formula, symmetry, system, functional, relaxation volume difference ΔΩ_rel (pair minus sum of isolated defects) [Å³], maximum displacement d_max of the host atoms [Å], partial charge on boron from Bader analysis [e], d_min(B-Cu) [Å]
Cu (copper), Fm3̄m, "interstitial B-B pair, 108-site supercell, pair separation 3.96 Å, 1 common host neighbor, each B coordinated by 6 Cu", r²SCAN, 0.3, 0.32, -0.27, 1.91